According to scalar-relativistic r2SCAN, an isolated neutral Sc–Tc atom pair (lowest electronic state found, the interaction energy over the bare nuclei's repulsion) (remark: not checked against measurements; r2SCAN's free Tc atom has a configuration that isn't the lowest in CCSD(T)) has a screening function at an interatomic distance of 0.9 Å of 0.0121, a screening function at an interatomic distance of 1 Å of 0.00793, a screening function at an interatomic distance of 1.1 Å of 0.00518, a screening function at an interatomic distance of 1.2 Å of 0.00328, a screening function at an interatomic distance of 1.3 Å of 0.00195 and a screening function at an interatomic distance of 1.4 Å of 0.00104. At the scalar-relativistic r2SCAN level, an isolated pair of neutral Mn and Tc atoms (lowest electronic state found, the interaction energy over the bare nuclei's repulsion) (remark: not checked against measurements; r2SCAN's free Tc atom has a configuration that isn't the lowest in CCSD(T)) shows a screening function at an interatomic distance of 0.9 Å of 0.00969, a screening function at an interatomic distance of 1 Å of 0.00627, a screening function at an interatomic distance of 1.1 Å of 0.00400, a screening function at an interatomic distance of 1.2 Å of 0.00245, a screening function at an interatomic distance of 1.3 Å of 0.00141 and a screening function at an interatomic distance of 1.4 Å of 0.000742. According to scalar-relativistic r2SCAN, an isolated neutral K–Ni atom pair (lowest electronic state found, the interaction energy over the bare nuclei's repulsion) (remark: not checked against measurements) has a screening function at an interatomic distance of 0.5 Å of 0.0661, a screening function at an interatomic distance of 0.6 Å of 0.0422, a screening function at an interatomic distance of 0.7 Å of 0.0268, a screening function at an interatomic distance of 0.8 Å of 0.0176, a screening function at an interatomic distance of 0.9 Å of 0.0120 and a screening function at an interatomic distance of 1 Å of 0.00825. At the scalar-relativistic r2SCAN level, an isolated pair of neutral Ca and Tc atoms (lowest electronic state found, the interaction energy over the bare nuclei's repulsion) (remark: not checked against measurements; r2SCAN's free Tc atom has a configuration that isn't the lowest in CCSD(T)) shows a screening function at an interatomic distance of 1.5 Å of 0.00115, a screening function at an interatomic distance of 1.6 Å of 0.000671, a screening function at an interatomic distance of 1.8 Å of 0.000178, a screening function at an interatomic distance of 2 Å of -6.99e-05 and a screening function at an interatomic distance of 2.2 Å of -0.000194. At the scalar-relativistic r2SCAN level, an isolated neutral Y–Sb atom pair (lowest electronic state found, the interaction energy over the bare nuclei's repulsion) (remark: not checked against measurements) shows a screening function at an interatomic distance of 2.2 Å of -3.06e-05 and a screening function at an interatomic distance of 2.4 Å of -0.000166. At the scalar-relativistic r2SCAN level, an isolated neutral Kr–Sb atom pair (lowest electronic state found, the interaction energy over the bare nuclei's repulsion) (remark: not checked against measurements) shows a screening function at an interatomic distance of 3.5 Å of 1.2e-05 and a screening function at an interatomic distance of 3.75 Å of 4.55e-06. At the scalar-relativistic r2SCAN level, an isolated pair of neutral Cl and Tc atoms (lowest electronic state found, the interaction energy over the bare nuclei's repulsion) (remark: not checked against measurements) shows a screening function at an interatomic distance of 0.6 Å of 0.0438, a screening function at an interatomic distance of 0.7 Å of 0.0312 and a screening function at an interatomic distance of 0.8 Å of 0.0221. At the scalar-relativistic r2SCAN level, an isolated neutral Mn–Zr atom pair (lowest electronic state found, the interaction energy over the bare nuclei's repulsion) (remark: not checked against measurements) shows a screening function at an interatomic distance of 0.6 Å of 0.0385, a screening function at an interatomic distance of 0.7 Å of 0.0256 and a screening function at an interatomic distance of 0.8 Å of 0.0163.